Computed values

DFT-PBEsol run on Hg₅S₃Se₂ (space group I-4m2), in the Cd₅S₃Se₂ lattice finished: calculated band gap = 0.00 eV
DFT-PBEsol run on Si₃GeC₂ (space group Cc) finished: volume = 13.3 Å³ per atom
DFT-PBEsol run on tetragonal SrC2 (space group I4/mmm), +3% uniaxial strain along [110] finished: lowest optical phonon at the zone centre (negative if imaginary) = 160.0 cm⁻¹
DFT-PBEsol run on Pb₃Si (space group P-4m2), in the Sn₃Si lattice finished: density of states within about 0.2 eV of the Fermi level = 0.186 states/eV per atom